Simulation summary

- a shorted capacitor of polar (Pca21) HfO2 (001) between Rh(110) electrodes, 8 cation planes thick, fcc Rh strained to fit the film, abrupt single-domain model, polarization counted from cubic fluorite, polarized from bottom to top, with one O moved from the film's outermost layer into the electrode at the top interface, one per 79 Å², neutral cell, planes counted from the interface that the polarization points away from: r2SCAN+rVV10 (remark: not checked against measurements) out-of-plane polar cation-anion offset in cation plane 2 0.29 Å, out-of-plane polar cation-anion offset in cation plane 3 0.30 Å, out-of-plane polar cation-anion offset in cation plane 4 0.29 Å, out-of-plane polar cation-anion offset in cation plane 5 0.30 Å, out-of-plane polar cation-anion offset in cation plane 6 0.30 Å, out-of-plane polar cation-anion offset in cation plane 7 0.32 Å
- polar Pca2_1 HfO₂(001) slab between the Ti faces of two TiN(111) electrodes shorted together, 8 cation planes thick, rock-salt TiN strained to fit the film, abrupt single-domain model, polarization counted from cubic fluorite, with 1/2 O removed and 1/2 N added for each outermost cation at its top interface, polarized away from the top interface, planes counted from the interface that the polarization points away from: r2SCAN+rVV10 (remark: not checked against measurements) out-of-plane polar cation-anion offset in cation plane 2 0.26 Å, out-of-plane polar cation-anion offset in cation plane 3 0.27 Å, out-of-plane polar cation-anion offset in cation plane 4 0.28 Å, out-of-plane polar cation-anion offset in cation plane 5 0.28 Å, out-of-plane polar cation-anion offset in cation plane 6 0.28 Å, out-of-plane polar cation-anion offset in cation plane 7 0.28 Å